DFT results

alpha-quartz SiO2 (P3221), B on Si's site next to Zr on Si's site, charge -1 by r²SCAN (remark: such values missed their lab check) → defect-induced change in the 1s binding energy of one oxygen atom 3.2 Å from the center of the defect (initial-state model, relative to the perfect crystal) -1.29 eV, defect-induced change in the 2p binding energy of one silicon atom 3.2 Å from the center of the defect (initial-state model, relative to the perfect crystal) -1.10 eV, defect-induced change in the 2p binding energy of one silicon atom 3.5 Å from the center of the defect (initial-state model, relative to the perfect crystal) -1.12 eV, defect-induced change in the 2p binding energy of one silicon atom 3.7 Å from the center of the defect (initial-state model, relative to the perfect crystal) -1.04 eV, defect-induced change in the 2p binding energy of one silicon atom 3.8 Å from the center of the defect (initial-state model, relative to the perfect crystal) -1.22 eV, defect-induced change in the 2p binding energy of one silicon atom 4.1 Å from the center of the defect (initial-state model, relative to the perfect crystal) -0.96 eV